With HSE06, we obtain for the Sn–Se complex (SnSi–SeSi) in diamond cubic Si in Fd-3m (net spin moment: 0 μB for charge +2, 1 μB for charge +1) (remark: such values missed their lab check) a PL band width W(0 K) for electron capture by the +2 state of 0.06 eV and a FWHM at 0 K of the luminescence from hole capture by a centre of charge +1 of 0.07 eV.
With r2SCAN+rVV10 with PBEsol's Born charges and ε∞, we obtain for perovskite-type GdScO3 ((110) thin film at a biaxial misfit strain of +2%, Pnma symmetry, a ≤ b in pseudocubic notation, single-domain state at 0 K, mechanically clamped) (remark: not checked against measurements) a static relative permittivity εr (lowest principal value) of 21.0, a middle eigenvalue of the static dielectric tensor of 23.9 and a static dielectric constant κ along the highest-permittivity principal axis of 28.7.
With r²SCAN, we obtain for an O atom (bonded to 1 In and 3 Zn at 1.93 to 2.19 Å) in In-Ga-Zn oxide (amorphous, 2:1:3 metal atomic ratio) (pristine, quenched model 7) (remark: such values missed their lab check; a learned potential made the glass) an electric quadrupole coupling constant C_Q of the O-17 nucleus of -1.99 MHz and an electric field gradient asymmetry parameter of 0.20.
Calculations on As diffusion along the Σ11 (113)[1-10] symmetric tilt grain boundary in fcc Rh with RPBE (remark: the same calculation in r2SCAN missed its lab check) yield a [1-10] diffusion activation energy, migration plus any defect formation of 2.23 eV, a [33-2] diffusion activation energy, migration plus any defect formation of 2.52 eV, a minimum activation energy over directions, referenced to bulk diffusion of -0.32 eV and a lowest grain-boundary diffusion activation energy relative to bulk, including the segregation energy of -0.77 eV.
Calculations on the ligand transfer F* + Hacac → acac* + HF, which hands acac to a top Li atom (originally bonded to 5 F) on LiF(100) (1.18 nm² cell) with rev-vdW-DF2//r2SCAN+rVV10 (remark: r2SCAN+rVV10 missed its lab check on barriers; a higher saddle may lie on the way; a lower path may exist; the barrier may be largely the molecule's release from another site; the saddle may be that of another motion) yield an Ea from the adsorbed state of 2.03 eV and a TS energy relative to separated reactants of 1.52 eV.
With HSE06, we obtain for the In–Al complex (InGe–AlGe) in diamond-cubic Ge (net spin moment: 1 μB for charge -1, 0 μB for charge -2) (remark: the pair isn't bound at some charges; such values missed their lab check) a PL band width W(0 K) for electron capture by the -1 state of 0.12 eV and a FWHM at 0 K of the luminescence from hole capture by a centre of charge -2 of 0.10 eV.
Calculations on IrAl3 in P63/mmc (Na3As-type structure, in tension along [0001], other stresses relaxed) with RPBE (remark: the same calculation in r2SCAN missed its lab check) yield an ideal tensile strength (ITS, first local maximum in true stress) of 22.2 GPa.
With rev-vdW-DF2, we obtain for the band of the bend of OH bonded to two Zn (the lower in wavenumber of 2 such; one mode per cell) at the reacting site before the step O-H* + O-AlCl2* → (O)2AlCl* + HCl (earlier: AlCl3 monomer binds at O-H and loses Cl as HCl) on a-InGaZnO4 terminated by OH at an areal density of 6.9 nm⁻² (cell area 1.2 nm²) (remark: not checked against measurements; one small patch, and a learned potential made the glass; other bonds also changed, which the equation doesn't show) an out-of-plane IR intensity per cell of 0.5 km/mol.
Calculations on the surface reaction CH3CH(CH3)OH* → CH3CH(CH3)O* + H* over Ru(0001) in the presence of 2.5 adsorbed acac groups per nm² (1.59 nm² cell, acac: acetylacetonate) with RPBE//rev-vdW-DF2 (remark: the barrier may be too high, as the path starts above the reactants' lowest state; the clean surface's cell may differ in width) yield a ΔETS relative to the clean surface (gas-phase reference for both) of 0.44 eV.
With BEEF-vdW on rev-vdW-DF2 geometries, we obtain for an ordered monolayer of the phosphonic acid C4H11O3P (R-PO(OH)2 → RPO3H* + H*, R = butyl, H* on a surface anion) on clean α-Al2O3(1-102) surface (areal density 4.11 nm⁻², 1-molecule supercell) (remark: this kind of calculation missed its lab check; such changes were mostly too negative) a work function change upon coating (vacuum level shift, no band bending) of -1.11 eV.
Calculations on an O atom (bonded to 2 In and 2 Zn; 3.02 Å from the defect) at an O vacancy (charge +2; the missing O was bonded to 3 In and 1 Zn; nearest metals In at 2.2 Å, Zn at 2.2 Å, In at 2.5 Å, In at 2.5 Å and Zn at 3.2 Å) in amorphous In-Zn oxide (In:Zn = 1:2) with r²SCAN (remark: such values missed their lab check; a learned potential made the glass; includes a lasting rearrangement of the glass) yield an electric quadrupole coupling constant C_Q of the O-17 nucleus of -4.00 MHz and an electric field gradient asymmetry parameter of 0.13.
With ωB97M-V/SMD//B3LYP-D4, we obtain for the aqueous oxidation of the Si-B bond of SiH2(OH)-BH3⁻ (a cluster model of boron-doped silicon) by ClO⁻ (3 further explicit waters, etchant at 1 mol/L, one-step oxidation) (remark: this method missed its lab check; continuum solvation is poor at so high a charge; only the oxidant's O transfer was searched, and its Cl transfer may be much faster) an overall free-energy barrier ΔG‡ (25 °C, largest climb from the reactants or any earlier minimum) of 82.5 kJ mol⁻¹, a log10 of the pseudo-first-order Eyring rate constant per bond in s⁻¹ at 25 °C and 1 mol/L etchant of -1.7 and a log_10 of the second-order transition-state theory rate constant per bond in M⁻¹ s⁻¹ (25 °C, dilute limit) of -1.7.